r²SCAN run on AuZn8 (I4/mmm, no. 139) finished: density of electronic states at εF = 0.30 per eV per atom
r2SCAN+U run on K4U3O10 (Cmmm, no. 65) finished: average volume per atom = 16.7 A^3/atom
r²SCAN run on PtSi64 (P-43m) finished: band gap pressure coefficient = -9.3 meV/GPa, calculated band gap volume deformation potential = 0.91 eV, hydrostatic bulk modulus = 97.3 GPa
r2SCAN+rVV10 run on C17H12Cl5N4Re (P-1) finished: rhenium electric field gradient (Vzz) = 21.0 ×10²¹ V/m², ηQ(Re) = 0.17, abs(CQ) for Re = 984 MHz, maximum rhenium nuclear quadrupole resonance (NQR) frequency = 293 MHz
r²SCAN run on Sc2Rh5Te (Pbam, no. 55) finished: Sc 3d partial density of states at the Fermi level per eV per Sc atom = 0.11, Rh 4d partial density of states at the Fermi level per eV per Rh atom = 0.60, Te 5s partial density of states at the Fermi level per eV per Te atom = 0.023, Te 5p partial density of states at the Fermi level per eV per Te atom = 0.12
r²SCAN run on V6Mo5As (Immm, no. 71) finished: V 3d partial density of states at the Fermi level per eV per V atom = 0.66, Mo 4d partial density of states at the Fermi level per eV per Mo atom = 0.33, As 4s partial density of states at the Fermi level per eV per As atom = 0.028, As 4p partial density of states at the Fermi level per eV per As atom = 0.21
r²SCAN run on KCeCu2P2 (P-3m1) finished: imaginary part of the interband dielectric function at 3 eV = 9.3, imaginary part of the interband dielectric function at 5 eV = 5.9
r²SCAN run on magnesium metaborate (C2/c, no. 15) finished: m*h,a = 2.0 mₑ, b-axis hole effective mass = 3.7 mₑ, effective mass of holes along c* = 26 mₑ
r²SCAN run on Ba2Pd6AuP (C2/m, no. 12) finished: density of electronic states at εF = 0.30 per eV per atom
r2SCAN+rVV10 run on K3HBrCl (P2_1/m, no. 11) finished: electron effective mass along b = 0.59 mₑ, conduction-band effective mass at 4° from the normal to the (001) plane = 0.93 mₑ, effective electron mass at 4° to the a direction = 2.1 mₑ
r²SCAN run on NbFeGe (Amm2, no. 38) finished: average Nb Bader charge = 1.05 e, average Fe Bader charge = 0.00 e, average Ge Bader charge = -1.04 e
r²SCAN run on Ba2Mg5Zn12 (R-3m, no. 166) finished: bare conduction-electron plasma energy Ep = 3.33 eV, smallest principal Drude plasma energy ħω_p = 3.14 eV, lowest bulk plasmon energy = 10.87 eV, localized surface plasmon resonance quality factor −ε1/ε2 at 633 nm = 0.83, solar absorptance αs (opaque) = 26 %, VLT (10 nm film) = 21 %